According to HSE06 hybrid DFT, a pair made of an O dopant on a C site and a B dopant on a C site in 4H-silicon carbide in P63mc (4H polytype, charge 0, spin 1/2, on the hexagonal site of C and the quasi-cubic site of C, about Cs symmetry, nucleus: C with 4 Si at 1.87 to 1.88 Å, 1.87 Å from the atom with the most spin) has a ¹³C hyperfine A-tensor eigenvalue closest to zero of 3.59 MHz, a ¹³C hyperfine principal value A2 (intermediate in magnitude) of 3.73 MHz, a ¹³C hyperfine tensor eigenvalue with the largest absolute value of 14.1 MHz and a core spin-polarisation contribution to the ¹³C Fermi contact term of -1.98 MHz.

According to HSE06 hybrid DFT, the As–vacancy pair in diamond (carbon) (charge 0, spin 1/2, about C2h symmetry, nucleus: C with 3 C at 1.51 to 1.55 Å and 1 As at 1.99 Å, 2.74 Å from the atom with the most spin, mean of 2 alike) has a ¹³C hyperfine A-tensor eigenvalue closest to zero of -14.6 MHz, a ¹³C hyperfine principal value A2 (intermediate in magnitude) of -15.3 MHz, a ¹³C hyperfine tensor eigenvalue with the largest absolute value of -21.5 MHz and a core spin-polarisation contribution to the ¹³C Fermi contact term of 2.21 MHz.